Calculated properties

formula; space group; measured; functional; remark; density [g/cm³]
Ba2GaSi3; Fmmm, orthorhombic; -; DFT (r2SCAN); -; 4.61
Mg8Ir2Sn; Immm; -; DFT (r2SCAN); -; 5.53
NpV2PoO8; Cm, monoclinic; -; r2SCAN+U; -; 6.52
NbS3; Cmcm, orthorhombic; NbS3 (distorted ZrSe3 type, P-1): density 4.143 g/cm³; r2SCAN+rVV10; elastically unstable; 4.27
Fe2CrAl; P4/mmm, tetragonal; -; DFT (r2SCAN); -; 6.59
MnPdPtGa; I-4m2, tetragonal; -; DFT (r2SCAN); elastically unstable; 12
CaPd5P2; Immm, orthorhombic; -; DFT (r2SCAN); -; 8.01
NpSi3; Pm-3m, cubic; -; DFT (r2SCAN); -; 8.24
Ca3Mg3In2Ga; P-62m, hexagonal; -; DFT (r2SCAN); -; 3.45
Bi5O7F; C2/m; -; r2SCAN+rVV10; -; 8.78
La3Cr2N6; I4/mmm; -; DFT (r2SCAN); -; 6.77
Ca2Pt3Ga4Si; P-4m2, tetragonal; -; DFT (r2SCAN); -; 8.70
AgAsSe; Pnma; -; r2SCAN+rVV10; -; 5.78
SrCoTaO5; C2/c, monoclinic; -; r2SCAN+U; elastically unstable; 6.22
Ba4Sr3Ca2; C2/m, monoclinic; -; DFT (r2SCAN); -; 2.85
SrMoO4; C2/m, monoclinic; SrMoO4 (tetragonal, I41/a): density 4.701 g/cm³ (298 K); DFT (r2SCAN); -; 3.61